According to PBEsol, tetragonal Cu8Hg (space group I4/mmm, tetragonal) has a bulk modulus of 155 GPa.
At the MS1 level, orthorhombic Ga3Cu12Ge (space group Fmm2, orthorhombic) shows a N(E) within ~0.4 eV of EF of 0.296 states/eV per atom.